First-principles data

According to rVV10, a two-dimensional structure of tin zinc oxide (Sn₃ZnO₄) (space group Amm2) (3 layers) has an effective mass of electrons of 0.52 mₑ.
At the SOGGA level, a (110)-oriented surface of Sc₂AgGa intermetallic (space group P4/mmm) (9.3 Å film) shows a N(E) within ~0.2 eV of EF of 0.973 states/eV per atom.
According to r2SCAN+SOC, a neutral tungsten-site vacancy in ordered TaW₀.₅Mo₀.₅ (space group Fm-3m) (32-atom cell) has a N(E) within ~0.4 eV of EF of 0.754 states/eV per atom.
At the r²SCAN level, neutral germanium on the nickel site in nickel germanide (NiGe₂) (space group Fm-3m) (24-atom cell, Ni-rich) shows a formation energy of 2.68 eV.
According to PBEsol+DMFT, a (100)-cut slab of Co₃PtPd₂ intermetallic (about 11 Å thick (on the ordered crystal's own axes)) has a theoretical band-gap energy of 0.00 eV.
According to MS-B86bl, MgSc₂Au₂ intermetallic (space group P4/mbm) (remark: doubtful: it includes the strain energy of another functional's geometry) has an E_form of -0.79 eV atom⁻¹.
At the DFT-LDA level, a sheet of In2Ga4Te5Se (space group Cm) (2 layers) (remark: doubtful) shows an E_vac − E_VBM of 5.15 eV.
At the optB88-vdW level, a bismuth substitutional on tellurium (site 1 of 2) in W₃S₄Te₂ (space group Cm) (1 in 6) (remark: doubtful: the moment doesn't fit the electron count, so bands are partly filled on this k-mesh) shows a net spin magnetization integrated over the cell of 0.851 μ_B and a maximum atom-resolved spin moment of 0.162 μ_B.
At the GGA-PBEsol level, a (100)-cut slab of Hf₅C₄N (about 11 Å thick ({310} on the underlying cubic axes), with Si for the outermost C) (remark: doubtful) shows an E_vac − EF of 4.82 eV.
At the HISS level, a (11-20)-oriented surface of K₆AsBi (space group P-6m2) (5.9 Å film) shows a theoretical direct gap Eg,dir of 0.440 eV.
According to SOGGA, a tantalum substitutional on zinc in chalcopyrite ZnSnAs₂ (space group I-42d) (10% Ta) (remark: doubtful: the moment doesn't fit the electron count, so bands are partly filled on this k-mesh) has a net spin magnetization integrated over the cell of 1.125 μ_B and a maximum atom-resolved spin moment of 0.485 μ_B.
According to PET-OMAD-S (machine-learned potential), ordered In₀.₂₅Al₀.₆₂₅Ga₀.₁₂₅P₀.₇₅Sb₀.₂₅ (space group Cm) has a longitudinal sound velocity vl (polycrystalline) of 5.324 km s⁻¹, an aggregate shear-wave velocity VS of 2.811 km s⁻¹ and a Debye temperature from elastic constants of 326.2 K.
At the evGW0@r2SCAN level, a sheet of BSe (space group Fmm2) (1 layer) shows a theoretical band-gap energy of 4.44 eV.
At the HSE level, barium gallium aluminum telluride (BaGaAlTe₄) (space group P4/nbm) shows a volume per atom of 35.5 Å³ per atom.
At the HSE level, a (100)-oriented surface of Ca₂MgPt₂ intermetallic (space group Immm) (8.6 Å film) shows an E_vac − EF of 3.15 eV.
According to MEAM (force field), MoPt₅ intermetallic (space group P-62m) has a modulus of rigidity (Hill average) of 70.46 GPa, a polycrystalline Young's modulus (Hill) of 194.6 GPa, a second-order elastic constant C11 of 366.7 GPa, a second-order elastic constant C12 of 220.5 GPa, a second-order elastic constant C13 of 218.7 GPa and a second-order elastic constant C33 of 402.4 GPa.